Computed values

| Formula | System | Method | Remark | Result |
|---|---|---|---|---|
| (2,4-dimethylpentadienyl)(ethylcyclopentadienyl)ruthenium adsorbed on amorphous SiO2 with 4.1 F per nm² | coverage 0.69 per nm², intact | r2SCAN+rVV10 | not checked against measurements; one small patch, and a learned potential made the glass; the surface is metastable, as it has a lower form | adsorption energy (negative if bound) -0.74 eV |
| adsorbed NH$_{3}$ on hydroxylated alpha-Al$_{2}$O$_{3}$(0001), 15.3 bridging OH/nm² | non-dissociative adsorption, θ = 0.73 nm⁻² | RPBE-D3//r2SCAN+rVV10 | not checked against measurements | adsorption energy (negative if bound) -0.52 eV |
| borazine adsorbed on bare Cu(111) | non-dissociative adsorption, θ = 1.14 nm⁻² | r2SCAN+rVV10 | this method missed its lab check | adsorption energy (negative if bound) -1.00 eV |
| AlCl3 on OH/H-terminated AlN(10-10), one OH per top Al and one H per top N | adsorbed as the whole molecule, 1.08 per square nanometre | ωB97M-V//r2SCAN+rVV10 | not checked against measurements; counts from the monomer, though the vapour can be largely dimers; the surface is metastable, as it has a lower form; a bond of the surface opens | adsorption energy (negative if bound) -2.20 eV |
| SiH$_{4}$ adsorbed on O-precovered Ru(0001) with 11.8 O atoms per nm² | simulation cell of 1.02 nm² in the surface plane | optB88-vdW//rev-vdW-DF2 | the same calculation in rev-vdW-DF2 missed its lab check on clean surfaces; it may split as it lands | adsorption energy (negative if bound) -0.30 eV |
| MoF6 adsorbed on bare anatase TiO2(101) | coverage 0.86 per nm², intact | r2SCAN+rVV10 | not checked against measurements; at best metastable, as a reacted form is lower in r2SCAN+rVV10 | adsorption energy (negative if bound) -0.65 eV |
| W(CO)$_{6}$ on the (001) face of fluorinated monoclinic HfO$_{2}$ with 7.6 bridging F/nm² | non-dissociative adsorption, θ = 0.95 nm⁻² | ωB97M-V//r2SCAN+rVV10 | not checked against measurements; one of several forms of this termination; the surface is metastable, as it has a lower form | adsorption energy (negative if bound) -1.06 eV |
| AlEt3 adsorbed on Si(100)-(2×1), with one Cl on each dimer atom | non-dissociative adsorption, θ = 0.85 nm⁻² | RPBE-D3//r2SCAN+rVV10 | not checked against measurements; counts from the monomer, though the vapour can be largely dimers; at best metastable, as a reacted form is lower in r2SCAN+rVV10 | adsorption energy (negative if bound) -0.47 eV |
| AlMe2Cl adsorbed on GaN(0001), with NH2 on three in four of the top Ga atoms and NH3 on the rest | non-dissociative adsorption, θ = 0.95 nm⁻² | RPA+rSE@PBEsol//r2SCAN+rVV10 | not checked against measurements; the slab has an unscreened polarization field; counts from the monomer, though the vapour can be largely dimers | adsorption energy (negative if bound) -1.27 eV |
| H$_{2}$O/Si$_{0.5}$Ge$_{0.5}$(100) with OH bonded to the dimer Si and H bonded to the dimer Ge, alternating from side to side along the row | non-dissociative adsorption, θ = 0.82 nm⁻² | ωB97M-V//r2SCAN+rVV10 | not checked against measurements; one random arrangement of the alloy | adsorption energy (negative if bound) -0.63 eV |
| SiH2(NMe2)2 adsorbed on bare Rh(111) | non-dissociative adsorption, θ = 1.01 nm⁻² | rev-vdW-DF2 | the same calculation in r2SCAN+rVV10 missed its lab check; at best metastable, as a reacted form is lower in r2SCAN+rVV10 | adsorption energy (negative if bound) -1.05 eV |
| O$_{2}$ adsorption complex on clean Pt(111) | non-dissociative adsorption, θ = 0.94 nm⁻² | vdW-DF2 | the same calculation in r2SCAN+rVV10 missed its lab check | adsorption energy (negative if bound) -0.79 eV |
| CH$_{4}$ on the (111) surface of iridium precovered with 7.8 CH species per nm² | simulation cell of 1.03 nm² in the surface plane | r2SCAN+rVV10//rev-vdW-DF2 | the same calculation in rev-vdW-DF2 missed its lab check on clean surfaces | adsorption energy (negative if bound) -0.19 eV; change in adsorption energy from the clean surface (positive if weaker) -0.01 eV |
| ZrCp(NMe2)3 adsorbed on 4H-SiC(0001), with one H on each top Si atom | coverage 1.02 per nm², intact | rev-vdW-DF2//r2SCAN+rVV10 | not checked against measurements | adsorption energy (negative if bound) -0.59 eV |
| MoCl$_{5}$/wz-ZnO(10-10), hydroxylated (terminal OH: 3.0 nm⁻², bridging OH: 3.0 nm⁻², H$_{2}$O: 3.0 nm⁻²) | non-dissociative adsorption, θ = 0.75 nm⁻² | RPBE-D3//r2SCAN+rVV10 | not checked against measurements; at best metastable, as a reacted form is lower in r2SCAN+rVV10; a bond of the surface opens | adsorption energy (negative if bound) -2.53 eV |
| Ru(EtCp)2 adsorbed on amorphous Si3N4 with 4.3 NH2 and 4.3 NH per nm² | non-dissociative adsorption, θ = 0.86 nm⁻² | r2SCAN+rVV10 | not checked against measurements; one small patch, and a learned potential made the glass; the surface is metastable, as it has a lower form | adsorption energy (negative if bound) -0.92 eV |
| Ta(NMe2)5 adsorbed on bare monoclinic ZrO2(-111) | non-dissociative adsorption, θ = 0.75 nm⁻² | r2SCAN+rVV10 | not checked against measurements; partly dissociated, with a bond stretched by over 18% | adsorption energy (negative if bound) -2.38 eV |
| MoF6 adsorbed on bare Mo(110) | coverage 0.89 per nm², intact | r2SCAN+rVV10 | this method missed its lab check; at best metastable, as a reacted form is lower in r2SCAN+rVV10 | adsorption energy (negative if bound) -3.43 eV |
| Zr(NMe2)4 adsorbed on TiN(111), with a full layer of O in the places of the next N | non-dissociative adsorption, θ = 0.68 nm⁻² | rev-vdW-DF2 | not checked against measurements; partly dissociated, with a bond stretched by over 18%; an idealized termination; at best metastable, as a reacted form is lower in r2SCAN+rVV10; a bond of the surface opens | adsorption energy (negative if bound) -2.08 eV |
| SiH2(NEt2)2 adsorbed on hydroxylated hexagonal La2O3(0001), with 10.0 OH per nm² | non-dissociative adsorption, θ = 0.83 nm⁻² | RPBE-D3//r2SCAN+rVV10 | not checked against measurements; one of several forms of this termination; the surface is metastable, as it has a lower form; a bond of the surface opens | adsorption energy (negative if bound) -1.14 eV |
| CO adsorbed on Si-terminated tetragonal MoSi2(112) precovered with 7.3 O per nm² | 1.24 nm² cell | RPBE//rev-vdW-DF2 | the same calculation in rev-vdW-DF2 missed its lab check on clean surfaces; the surface itself rearranges; the layer rearranges into a lower form than its reference; the layer has a lower arrangement that the search missed; may include a further rebuilding of the surface | adsorption energy (negative if bound) -0.53 eV; change in adsorption energy from the clean surface (positive if weaker) -0.21 eV |